Task: estimate the HSE06 on r²SCAN geometries result for a Zn atom (bonded to 4 O; 1.72 Å from the defect) at an O vacancy (charge 0; the missing O was bonded to 2 Ga and 1 Zn; nearest metals Ga at 1.4 Å, Ga at 1.6 Å, Zn at 1.7 Å, Ga at 3.1 Å and Ga at 3.5 Å) in amorphous In-Ga-Zn oxide (In:Ga:Zn = 1:1:4) (remark: such values missed their lab check; a learned potential made the glass).
Answer: quadrupole coupling C_Q of ⁶⁷Zn 14.2 MHz